DFT results

Calculations on (CH3)3CNH2 on the methylcyclopentadienyl-modified Rh(111) slab (initial MeCp surface density 1.9 per nm²) (periodic surface cell of 1.57 square nanometres) with rev-vdW-DF2 yield a minimum adsorbate–surface N–Rh distance of 2.18 Å, a longest C-C bond length in the adsorbate of 1.54 Å and a d(C–N) in the adsorbate of 1.50 Å.